First-principles data

With DFT-r2SCAN, we obtain for Ba4Cu2O7 [P21/c] a stiffness coefficient c<sub>46</sub> of -5.0 GPa.